DFT results

At the r²SCAN+rVV10 level, YMoSbO7 (space group P-1) shows a volume of 12.2 Å³ per atom.
According to HSE06 hybrid DFT, Cu2CrO5 (space group C2/c) has a computed band gap of 2.46 eV.
According to r2SCAN meta-GGA, Ti3WN6 (space group P63/mcm) has a volume of 10.9 Å³ per atom.
At the r2SCAN meta-GGA level, Be4BO4N (space group Cmc21) shows an energy of formation of -2.59 eV per atom.